| compound | space group | case | method | calculated smallest direct gap [eV] | directionally averaged hole effective mass (harmonic mean) [m0] |
|---|---|---|---|---|---|
| C4H11NO2S | Pmn21 | +3.38% shear strain between [100] and [001] | HISS | 8.880 | 1.448 |